Simulation summary

[harmonic transition-state theory on r²SCAN+rVV10//rev-vdW-DF2] step in which adsorbed CCHO and adsorbed O react to give adsorbed CCO and adsorbed OH on Ru(10-11) (remark: the same calculation in rev-vdW-DF2 missed its lab check on barriers): log10 of the forward rate constant in s⁻¹ (200 °C, per site at unit coverages) = -3.9, log10 of the forward rate constant in s⁻¹ (300 °C, per site at unit coverages) = -0.7, log10 of the forward rate constant in s⁻¹ (400 °C, per site at unit coverages) = 1.6, log10 of the backward rate constant in s⁻¹ (300 °C, per site at unit coverages) = 0.5
[transition-state theory on HSE06-D3(BJ)//r²SCAN+rVV10] amorphous Si3N4, surface groups: 4.3 NH2/nm² + 4.3 NH/nm², reaction N-H* + HfCl4 → N-HfCl3* + HCl at a full inhibitor layer of 2,2,6,6-tetramethyl-3,5-heptanedione (enol) (bound by Hthd + NH2* → C11H19O2* + NH3; 1.7 per nm²), less one molecule per cell,, 1.16 nm² surface unit cell, gas-phase pressure of 10 Pa (remark: not checked against measurements; its edge-sharing tetrahedra may be unusually reactive; one patch of a glass that a learned potential made; the reference layer relaxed to a lower form; the slab has a lower form; with estimated vibrations): Arrhenius activation energy of the reaction from the adsorbed state (250 °C) = 1.20 eV, log10 of the rate constant of the reaction from the adsorbed state in s⁻¹ (250 °C) = 1.5, log10 of the reverse rate constant in s⁻¹ (250 °C) = 10.3, Arrhenius activation energy of desorption of the gaseous product (250 °C) = 0.39 eV, log10 of the rate constant of desorption of the gaseous product in s⁻¹ (250 °C) = 12.0, log10 of the reaction probability per collision (250 °C) = 0.0
[ωB97M-V//ωB97X-D3(BJ)] dissociative electron ionisation of an isolated SiF3(NH3) molecule into SiF2(NH3)⁺, atomic fluorine and 2 outgoing electrons (remark: not checked against measurements): thermochemical threshold energy at 0 K = 12.24 eV
[LAK ΔSCF on r²SCAN geometries] In2O3 in the amorphous state, O atom (neighbours In at 2.10 Å (which has 5 O), In at 2.21 Å (6 O), In at 2.21 Å (6 O); 2.48 Å from the defect) at an O vacancy (charge +2; the missing O was bonded to 3 In; nearest metals In at 2.5 Å, In at 2.7 Å, In at 2.8 Å, In at 2.9 Å and In at 3.6 Å) (remark: not checked against measurements; a learned potential made the glass; without the cell's charged background, about 0.2 eV higher per unit of positive charge): core-level O 1s binding-energy shift (relative to its element's mean in the defect-free film) = -0.51 eV
[DFT-LDA] polar orthorhombic (Pca21) Hf0.5Zr0.5O2, film orientation (011), biaxial strain +1%, alloy model: one Hf16Zr16O64 SQS, domain state: single, tensor axes: 1 = long axis, 3 = P direction from the fluorite reference (remark: not checked against measurements): piezoelectric constant e33 = -1.62 C/m², piezoelectric constant e31 = -1.58 C/m², piezoelectric constant e32 = -1.64 C/m², piezoelectric constant e15 = -0.27 C/m², piezoelectric constant e24 = 0.70 C/m²
[r²SCAN+rVV10] InSe(1L)/Ga2Te3(1L) stack (polar Ga2Te3, α-In2Se3 prototype), InSe (1×1) on the four-coordinate face of the polar monolayer (1×1), the latter strained to match and polarized toward the interface (remark: not checked against measurements; rough, as the gap is nearly or fully closed): interlayer binding energy = 15.27 meV/Å², interlayer spacing between the facing atomic planes = 3.320 Å, electrostatic potential step (vacuum above minus below) = 0.838 V, electron transfer from the polar layer to InSe = 2.30 ×10¹² cm⁻²
[rev-vdW-DF2//r²SCAN+rVV10] Si0.5Ge0.5(100)-(2×1), with one Cl on each dimer atom, etch step (*Ge)(*Si)SiCl2 → the surface without it + SiCl2(g) (SiCl2 leaving; once the site has reacted with 1 Cl2), 1.22 nm² cell (remark: r2SCAN+rVV10 missed its lab check on barriers; a lower path may exist; includes the strain of a crowded layer; no saddle was found; one random arrangement of the alloy): activation barrier = 1.46 eV, overall barrier (largest rise from any state to a later one, desorption included) = 1.46 eV
[r2SCAN meta-GGA] one Cl atom replacing one O atom in amorphous In-Ga oxide (In:Ga atomic ratio 3:1) (remark: a learned potential made the glass; not checked against measurements): standard deviation over sites of the reaction energy of filling the O vacancy (from ½Cl2, charge +2 when empty and +1 when filled, Fermi level at the conduction band minimum) = 0.47 eV